DFT results

Compound	Symmetry	Case	Method	Remark	Result
4H-SiC	-	substitutional manganese on the silicon site (MnSi), 4H polytype, charge -1, spin 2, on the quasi-cubic site of Si, about Cs symmetry, nucleus: C with 3 Si at 1.83 to 1.87 Å and 1 Mn at 2.01 Å, 2.01 Å from the atom with the most spin	PBEsol on HSE06 geometries	-	isotropic ¹³C hyperfine coupling a -7.37 MHz; axial ¹³C hyperfine coupling b (A∥ = a + 2b) -1.11 MHz; net spin on the atom (in its Voronoi cell) 0.024 electrons
wurtzite-type GaN with scandium substituted on 16.7% of the cation sites	-	(0001) film, equibiaxial strain 0%, one SQS realization, cell contents Ga40Sc8N48	r2SCAN+rVV10	not checked against measurements	static permittivity perpendicular to c (at fixed strain) 10.12; static permittivity along c (at fixed strain) 11.70
H3O⁺-assisted Si–O scission of Si(NHSiH3)2(OH)-OSiH3 (SiON cluster model) by HF in water	-	associative route in 1 M pre-associated etchant with 3 extra explicit solvent waters	ωB97M-V/C-PCM//B3LYP-D4	this method missed its lab check	Gibbs energy of the reactant complex relative to the separated reactants (25 °C) 7.4 kJ/mol; Gibbs energy of the first transition state relative to the separated reactants (Si-F forms and H transfer, 25 °C) 22.2 kJ/mol; Gibbs energy of the first intermediate relative to the separated reactants (adduct, 25 °C) -14.4 kJ/mol; Gibbs energy of the second transition state relative to the separated reactants (H transfer, 25 °C) -1.0 kJ/mol; Gibbs energy of the second intermediate relative to the separated reactants (adduct, 25 °C) -41.0 kJ/mol; Gibbs energy of the third transition state relative to the separated reactants (Si-O forms, 25 °C) -24.2 kJ/mol
gas-phase dissociative electron attachment e⁻ + Hdmpd → CH3C(CH)CH3⁻ + CH3CCH2	-	parent molecule: 2,4-dimethyl-1,3-pentadiene	ωB97M-V//ωB97X-D3(BJ)	not checked against measurements	thermochemical threshold energy at 0 K 3.96 eV
reaction Ru(Me-amd)2(CO)2* → Ru(CH3NC(CH3)NCH2)(Me-amd)(CO)2* + H* on Ru(10-11)	-	Me-amd: N,N'-dimethylacetamidinate	optB88-vdW//rev-vdW-DF2	the same calculation in rev-vdW-DF2 missed its lab check	activation barrier from the adsorbed reactant 0.53 eV; energy of the transition state relative to the gas-phase reactant -4.68 eV
Hf(OEt)4 adsorbed on TiN(111), with a full layer of NH in the places of the next N	-	coverage 0.68 per nm², intact	rev-vdW-DF2	not checked against measurements; an idealized termination; counts from the monomer, though the vapour can be largely dimers	adsorption energy (negative if bound) -1.03 eV
Ta substituting for Mo at the (112)[1-10] symmetric tilt grain boundary in C11b MoSi2	-	1.22 solute atoms per nm²	r2SCAN	-	shortest Ta-Si distance 2.60 Å; Bader charge of the Ta solute 1.02 e; expansion normal to the boundary, relative to the clean one 0.02 Å
HfO2 + 6.25 at.% Te (cation basis), orthorhombic Pbca, antipolar	-	0 GPa, Hf30Te2O64 quasirandom supercell, single configuration	LDA	not checked against measurements	shortest edge of the pseudocubic cell 4.967 Å; middle edge of the pseudocubic cell 5.022 Å; longest edge of the pseudocubic cell 5.191 Å
LuOs2Si2	I4/mmm	-	RPBE + Boltzmann transport	the same calculation in r2SCAN missed its lab check	phonon-limited resistivity at 673 K (along a) 52.9 μΩ cm; phonon-limited resistivity at 673 K (along c) 43.5 μΩ cm; phonon-limited resistivity at 673 K (averaged over directions) 49.3 μΩ cm
gaseous Si(SiH3)Cl3	-	name: trichloro(silyl)silane	r2SCAN-D4//ωB97X-D3(BJ)	-	adiabatic ionization energy 9.48 eV
the gas-phase reaction SiMe2Cl2 + H2O → SiMe2Cl(OH) + HCl	-	-	CCSD(T)//PBE0-D3(BJ)	-	reaction enthalpy at 298 K -6.6 kJ/mol
non-crystalline SiO2 with 4.1 surface OH groups per square nanometer	-	MoCl5 adsorbed on a full inhibitor layer of dichlorodimethylsilane (bound by SiMe2Cl2 + H* → SiC2H6Cl* + HCl; 2.8 per nm²), less one molecule per cell,, in-plane cell area 1.45 nm², pressure of the gas 10 Pa	transition-state theory on r2SCAN+rVV10	not checked against measurements; one patch of a glass that a learned potential made; the slab has a lower form; with estimated vibrations	log10 of the equilibrium fractional coverage by the intact molecule, ignoring reactions (400 °C) -8.6
wurtzite AlN co-doped with Zn (8.33% of cation sites) and Zr (8.33% of cation sites)	-	(0001) film, equibiaxial strain +1%, one SQS realization, cell contents Al40Zn4Zr4N48	r2SCAN+rVV10	-	density 3.738 g/cm³; effective polar phonon frequency (perpendicular to c) 614 cm-1; effective polar phonon frequency (along c) 517 cm-1
barium copper phosphide (Ba2Cu3P4)	#72	r2SCAN-relaxed structure, c < a < b	HSE06	-	product ρλ of resistivity and mean free path (constant mean free path, along a) 23.6 ×10⁻¹⁶ Ω m²; product ρλ of resistivity and mean free path (constant mean free path, along b) 40.9 ×10⁻¹⁶ Ω m²; product ρλ of resistivity and mean free path (constant mean free path, along c) 29.9 ×10⁻¹⁶ Ω m²; product ρλ of resistivity and mean free path (constant mean free path, from the conductivity's mean over directions) 29.9 ×10⁻¹⁶ Ω m²
gas-phase dissociative electron attachment e⁻ + InH2(SMe) → InH(SMe)⁻ + H	-	-	PBE0-D3(BJ)//ωB97X-D3(BJ)	not checked against measurements	thermochemical threshold energy at 0 K 1.00 eV
alpha-Al2O3	#167	nitrogen–carbon defect pair (NO–CO), charge +1, spin 1, about C1 symmetry, nucleus: Al with 4 O at 1.75 to 2.18 Å, 1 N at 1.90 Å and 1 C at 2.02 Å, 2.02 Å from the atom with the most spin	PBEsol on HSE06 geometries	the ground state is unsure	net spin on the atom (in its Voronoi cell) 0.066 electrons
wurtzite AlN co-doped with Sr (4.17% of cation sites) and Ge (4.17% of cation sites)	-	single-domain, fully relaxed Al44Sr2Ge2N48 supercell, one special quasi-random structure	r2SCAN+rVV10	not checked against measurements	piezoelectric constant e33 1.49 C/m²; piezoelectric constant e31 -0.51 C/m²; piezoelectric constant e15 -0.37 C/m²; piezoelectric constant e31,f of a clamped film -0.96 C/m²
Ti	#194	fluorine interstitial migration, direction of slowest transport, nearly the same in all directions	PBEsol + harmonic transition-state theory on rescaled r2SCAN geometries and vibrations	not checked against measurements	log10 of the diffusivity in m²/s (100 °C) -25.0; log10 of the diffusivity in m²/s (400 °C) -16.5; log10 of the diffusivity in m²/s (800 °C) -12.6; activation energy of diffusion (Arrhenius slope at 400 °C) 1.41 eV; log10 of the diffusion prefactor D0 in m²/s (400 °C) -6.0
Al(N(CH3)2)Cl* → Al(N(CH3)2)* + Cl* on Al-terminated RuAl(100)	-	-	harmonic transition-state theory on rev-vdW-DF2	this method missed its lab check on barriers	log10 of the forward rate constant in s⁻¹ (200 °C) 8.1; log10 of the forward rate constant in s⁻¹ (300 °C) 8.8; log10 of the forward rate constant in s⁻¹ (400 °C) 9.4; log10 of the backward rate constant in s⁻¹ (300 °C, per site at unit coverages) 10.0
isolated neutral Fe–Y atom pair	-	lab energies for Fe on stationary Y, classical scattering off the repulsive wall of the lowest electronic state found	scalar-relativistic r2SCAN	not checked against measurements	nuclear stopping cross section (at 163 eV) 275 eV Å²; nuclear stopping cross section (at 488 eV) 539 eV Å²; nuclear stopping cross section (at 1628 eV) 1030 eV Å²; nuclear stopping cross section (at 4884 eV) 1590 eV Å²
monoclinic HfO2	#14	nitrogen–nitrogen defect pair (NO–NO), charge -1, spin 1/2, on the O site with 4 Hf at a mean 2.20 Å and the O site with 4 Hf at a mean 2.20 Å, about Ci symmetry, nucleus: O with 3 Hf at 2.04 to 2.12 Å, 4.29 Å from the atom with the most spin, mean of 2 alike	HSE06	this charge is never the stable one	principal ¹⁷O hyperfine value (smallest in size) -1.25 MHz; principal ¹⁷O hyperfine value (middle in size) -1.33 MHz; principal ¹⁷O hyperfine value (largest in size) -3.57 MHz; core-polarization part of the isotropic ¹⁷O hyperfine coupling 0.53 MHz
gaseous NH2I⁻	-	doublet, in loosely held pieces, anion of: iodoamine	ωB97X-D3(BJ)	-	shortest N-H distance 1.032 Å; N-I distance 3.749 Å
clean CoSi2(111) surface with Si–Co–Si trilayer termination	-	O atom (bonded to S, and to Si of the surface; one of 2 alike) of intact adsorbed SO2, adsorbate coverage of 0.91 per nm²	PBEsol ΔSCF on r2SCAN+rVV10 geometries	its lab check passed, but had no case like this	core-level O 1s binding energy (from the Fermi level, calibrated to one measured line) 531.32 eV
bare W(110) vs. amorphous Si3N4, NH2 and NH densities 4.3 and 4.3 nm⁻²	-	initial uptake of HfCl4 after the inhibitor benzotriazole (100 Pa; a layer with a one-molecule gap in each cell wherever it stays), precursor gas at 10 Pa	transition-state theory on rev-vdW-DF2//r2SCAN+rVV10 (no better than guessing on published processes)	this method missed its lab check on sticking probabilities; first steps on ideal surfaces, not a film's selectivity; one patch of a glass that a learned potential made; the limits are for a further step that takes 1 s or no time; the slab has a lower form; this approach missed its lab check on selectivity; uptake on Si3N4 is rough; uptake on W(110) may be too high	lower limit of log10 of the uptake rate on W(110) over that on Si3N4 (150 °C) 1.9; lower limit of log10 of the uptake rate on W(110) over that on Si3N4 (250 °C) 2.6; lower limit of log10 of the uptake rate on W(110) over that on Si3N4 (350 °C) 3.1; upper limit of log10 of the uptake rate on W(110) over that on Si3N4 (150 °C) 7.5; upper limit of log10 of the uptake rate on W(110) over that on Si3N4 (250 °C) 6.8; upper limit of log10 of the uptake rate on W(110) over that on Si3N4 (350 °C) 6.6